With optPBE-vdW, we obtain for a substitutional Mo impurity at the Cu site in stannite-type Cu2HgSnTe4 (sublattice concentration 1/8) a calculated ε(lowest unoccupied) − ε(highest occupied) of 0.000 eV.
Calculations on the (110) surface plane of orthorhombic Pd5Sn (#67) (9.1 Å thick film) with BEEF-vdW yield an average DOS within approximately ±0.2 eV of the Fermi level of 0.768 states/eV per atom.
With GGA-PBEsol, we obtain for a neutral In-on-Zn antisite in trigonal Ca3Au4Zn2In2 (#164) (33 atoms per supercell) an average DOS within approximately ±0.4 eV of the Fermi level of 0.473 states/eV per atom.
Calculations on tetragonal Rh2NiPtGe2 (#115) with HSE06 hybrid DFT yield a B_0 of 198 GPa.
With GGA-PBEsol, we obtain for Er substituting for Sr (8-fold site) in SrHfO3 (Cmcm) (1 in 8) (remark: doubtful) a total spin moment per cell of 2.259 μ_B and a highest spin moment of any atom of 2.261 μ_B.
With r2SCAN meta-GGA, we obtain for a substitutional Cl impurity at the O site (site 2 of 3) in monoclinic ZrMoO5 (#15) (sublattice concentration 1/20) a total spin moment per cell of 1 μ_B.
Calculations on V substituting for Au in β-Ti3Au (Pm-3n) (1 in 8) with GGA-PBEsol yield a substitution energy E_sub of 2.2 eV.
With r2SCAN meta-GGA, we obtain for a substitutional O impurity at the N site (next to 4 In, 1 Sc and 1 Y) in orthorhombic YScIn2N4 (#65) (sublattice concentration 1/16) a calculated largest energy gap near the Fermi level of 0.223 eV and a calculated ε(lowest unoccupied) − ε(highest occupied) of 0.000 eV.
With N12, we obtain for the (10-11) surface of Au4In2Sb (R-3m) (15.6 Å film) an average DOS within approximately ±0.2 eV of the Fermi level of 0.400 states/eV per atom.
With optB86b-vdW, we obtain for HfZr2TiTe8 (P2/m) an average DOS within approximately ±0.4 eV of the Fermi level of 0.414 states/eV per atom.
Calculations on rhombohedral Ti4NbMo3C4 (#160) with r²SCAN+SOC yield an average DOS within approximately ±0.4 eV of the Fermi level of 0.752 states/eV per atom.
With r2SCAN meta-GGA, we obtain for monoclinic Cd2Zn4S2TeSe3 (#8) a directional harmonic mean hole mass ⟨1/m_h*⟩⁻¹ of 0.299 mₑ and an energy relative to the composition-weighted average of CdZn2STe2 and CdZn2SSe2 in their P3m1 forms of 5.504 meV/atom.
With r²SCAN+rVV10, we obtain for the (001) surface plane of orthorhombic BiAsS3 (#62) (19.5 Å thick film) a VBM depth below vacuum of 5.6 eV.
With DFT-LDA, we obtain for the (110) surface plane of tetragonal CaSc4Ni5 (#123) (4.5 Å thick film) an average DOS within approximately ±0.2 eV of the Fermi level of 0.791 states/eV per atom.
Calculations on the (11-20) surface of Ga2AlBAs4 (R3m) (9.6 Å film) with DFT-LDA yield a calculated direct band gap of 0.870 eV.
Calculations on triclinic Li2Si3GeAs6 (#1) with HSE06 hybrid DFT yield a formation enthalpy of -0.2 eV/atom.
With GGA-PBEsol, we obtain for a neutral Hg vacancy (site 2 of 4) in monoclinic Hg4ZnSe2Te3 (#8) (30 atoms per supercell, pure elements as reference) an E_f of 1.1 eV.
Calculations on monoclinic AuCuAlInTe4 (#5) with r2SCAN meta-GGA yield an energy relative to the composition-weighted average of AuCuIn2Te4 and AuCuAl2Te4 in their I-4 forms of 5.708 meV/atom.
With PBEsol+DMFT, we obtain for a substitutional Sb impurity at the Nb site (site 1 of 2) in orthorhombic ZrNb2VN4 (#25) (25% Sb-doped) a largest screened d-shell local moment in the paramagnetic phase of 0.217 μ_B and a max. instantaneous d moment of 1.726 μ_B.
Calculations on the (10-11) surface plane of rhombohedral Co3Cu2 (#166) (4.3 Å thick film) with r2SCAN meta-GGA yield an average DOS within approximately ±0.2 eV of the Fermi level of 0.669 states/eV per atom, a spin polarization ratio near the Fermi energy of -58.68 % and a highest spin moment of any atom of 2.042 μ_B.
Calculations on the (101) surface plane of alpha-TeO2 (12.2 Å thick film) with WC yield a CBM depth below vacuum of 3.3 eV.
With PET-OMAD-S (machine-learned potential), we obtain for monoclinic TiIrAu (#12) a polycrystalline shear modulus in the Voigt-Reuss-Hill approximation of 67.04 GPa, a Hill Young's modulus E_H of 179.8 GPa, a Poisson's ratio ν_H in the Hill approximation of 0.341, a polycrystalline longitudinal elastic wave velocity v_l of 4.213 km s⁻¹, a polycrystalline transverse sound velocity of 2.068 km s⁻¹ and a Debye temperature (elastic) of 277.7 K.
Calculations on orthorhombic Nb4W2SiGe3 (#38) with DFT-LDA yield an average DOS within approximately ±0.4 eV of the Fermi level of 0.606 states/eV per atom and an energy relative to the composition-weighted average of Nb2WSi2 and Nb2WGe2 in their P4/mbm forms of 0.316 meV/atom.
With GGA-PBEsol, we obtain for a substitutional Mo impurity at the Bi site in trigonal Pd2BiTe3 (#164) (sublattice concentration 1/6) an average DOS within approximately ±0.4 eV of the Fermi level of 0.549 states/eV per atom.